1. amorphous Si3N4 bearing 4.3 NH2 and 4.3 NH nm⁻² compared with amorphous SiO2 bearing 4.1 OH nm⁻², initial uptake of HfCl4 with no inhibitor, gas-phase precursor at a pressure of 10 Pa: transition-state theory on ωB97M-V//r2SCAN+rVV10 (no better than guessing on published processes) (remark: r2SCAN+rVV10 missed its lab check on sticking probabilities; first steps on ideal surfaces, not a film's selectivity; one patch of a glass that a learned potential made; the slab has a lower form; this approach missed its lab check on selectivity; uptake on Si3N4 may be too high) log10 of the Si3N4/SiO2 uptake rate ratio at 150 °C 0.0, log10 of the Si3N4/SiO2 uptake rate ratio at 250 °C 0.0, log10 of the Si3N4/SiO2 uptake rate ratio at 350 °C 0.0